| Compound | Method | Remark | Ni-for-Si replacement energy (reference states: ferromagnetic solid for Ni, elemental solid for Si) [eV] |
|---|---|---|---|
| Si/Ti-terminated Ti<sub>5</sub>Si<sub>3</sub>(0001) with one Si atom 5.1 Å below the surface replaced by Ni | BEEF-vdW on rescaled rev-vdW-DF2 geometries | the same calculation in rev-vdW-DF2 missed its lab check on pure metals | 1.62 |